formula  symmetry  method  maximum atomic magnetic moment μ_max [μ_B]  net magnetization [T]  abs((N_↑ − N_↓)/(N_↑ + N_↓)) at EF [%]  ferromagnetic stabilization energy relative to the lowest competing magnetic order [meV per magnetic atom]
trigonal GaMn2Si  P-31m, no. 162  r2SCAN  3.30  1.20  9  5